We ran GGA-PBE on Ti2Ta2Cu3 in P6/mmm and found that its crystallographic density Dx is 10.35 g cm⁻³, its E_compound − E_competing phases is 47 meV/atom, its atomisation energy per atom is 5.39 eV/atom and its Fermi-level density of states is 1.12 per eV per atom.
We ran r²SCAN+rVV10 on orthorhombic SnBrCl in Pnma and found that its crystallographic density Dx is 4.36 g cm⁻³ and its atomisation energy per atom is 3.10 eV/atom.
When CdS in P3m1 is calculated with HSE06+D3, the formation energy per atom is -0.71 eV/atom. Experimentally, CdS (α, wurtzite, P63mc) has a formation enthalpy of -34.5 kcal/mol (298 K).
We ran r²SCAN on orthorhombic cesium metaborate in Cmc21 and found that its formation energy per atom is -2.37 eV/atom. When CsBO2 (R-3c) is measured, the formation enthalpy is -972 kJ/mol, or -2.519 eV/atom (298 K).
When cubic NaIrHgH6 in F-43m is calculated with r²SCAN, the formation energy per atom is -0.10 eV/atom.
We ran r²SCAN on cubic NaSrYWO6 in F-43m and found that its largest principal effective mass of holes is 2.34 m_0, its energy separation between the highest and second-highest valence bands at the VBM k-point is 0.00 eV, its smallest vertical gap to the next band up among states near the conduction band edge is 0.00 eV and its smallest separation ΔE_min to the next band for near-edge hole states is 0.00 eV.
We ran linear response in PBEsol on hexagonal HfTi2 in P6/mmm and found that its electron-phonon coupling constant λ is 0.47.
We ran r²SCAN on perovskite YGaO3 and found that its CBM effective mass is 0.48 m_0.
We ran r²SCAN on Ca6SiN2Se in Cmmm and found that its net magnetization is 0.00 μB per atom.
When hexagonal Ra2CaCl6 in P-62m is calculated with r²SCAN, of the electrons alone, the double refraction is 0.023 and the refractive index is 1.782.
We ran r²SCAN+rVV10 with independent particles and r²SCAN+rVV10's gap on orthorhombic antimony sulfobromide in Pnma and found that its ion-clamped dielectric constant within the independent-particle approximation (IPA) is 8.76 and its polarization anisotropy of the absorption onset is 0.22 eV.
We ran an optimally tuned hybrid (PBE-based) on trigonal CaMg2Sb2 in P-3m1 and found that its SR exact-exchange weight from optimal tuning is 31.0 % and its spread Ω of the Wannier function used in the optimal tuning is 4.03 Å².